Calculated properties

Formula  Symmetry  Method  Result
In3Au6Bi2Sb  Cm  SevenNet-l3i5 (machine-learned potential)  arithmetic mean of the Voigt and Reuss shear moduli 8.94 GPa; aggregate Young's modulus Y (VRH) 25.67 GPa; maximum phonon frequency at Γ (simulation cell) 132.4 cm^-1; excess enthalpy over a mechanical mixture of R3m InAu2Sb and R3m InAu2Bi -0.494 meV/atom; Poisson's ratio (Voigt–Reuss–Hill average) 0.436; longitudinal wave velocity of the polycrystalline aggregate 2.607 km/s
CuAsO2  C2  DFT-PBEsol  arithmetic mean of the Voigt and Reuss shear moduli 27.11 GPa; aggregate Young's modulus Y (VRH) 66.87 GPa; Poisson's ratio (Voigt–Reuss–Hill average) 0.233; longitudinal wave velocity of the polycrystalline aggregate 4.028 km/s; transverse acoustic velocity v_T in polycrystalline form 2.375 km/s; θ_D^el 319.7 K